1. titanium nitride [Fm-3m, #225], ordered alloy with Cl substituting for 1 of 8 N atoms, neutral Ti8N7Cl cell of symmetry Fm-3m, in tension along [100], other stresses relaxed: r²SCAN Ti-Cl bond length (most elongated bond of this type) under a tensile strain of 12.5% 2.740 Å, Ti-Cl bond length (most elongated bond of this type) under a tensile strain of 15% 2.820 Å, Ti-Cl bond length (most elongated bond of this type) under a tensile strain of 17.5% 2.896 Å, Ti-Cl bond length (most elongated bond of this type) under a tensile strain of 20% 2.977 Å, Ti-Cl bond length (most elongated bond of this type) under a tensile strain of 22.5% 3.043 Å